DFT results

compound	symmetry	system	theory	result
MoWO6	P4mm	-3.6% uniaxial strain along [110], other dimensions held	DFT-PBE	E_strained − E_unstrained 29.42 meV/atom; applied uniaxial stress (σ > 0 for tension) -18.53 GPa
monoclinic SnGeO4	No. 14	-1% equibiaxial strain in (001)	DFT-PBEsol	E_strained − E_unstrained 2.547 meV/atom; average in-plane stress (σ_xx + σ_yy)/2 (tensile > 0) -3.486 GPa
Chevrel phase CaMo6S8	-	[0001] axis strained uniaxially by -1.6%	DFT-PBEsol	E_strained − E_unstrained 2.915 meV/atom; applied uniaxial stress (σ > 0 for tension) -3.207 GPa
tetragonal TiHfO4	No. 119	[001] axis strained uniaxially by -1%	DFT-PBEsol	E_strained − E_unstrained 0.575 meV/atom; applied uniaxial stress (σ > 0 for tension) -1.292 GPa